First-principles data

Formula & Space group & Method & Theoretical band gap [eV] \\
\hline
Ag$_2$CuPdBr$_6$ & P1 & r²SCAN+rVV10 & 0.43 \\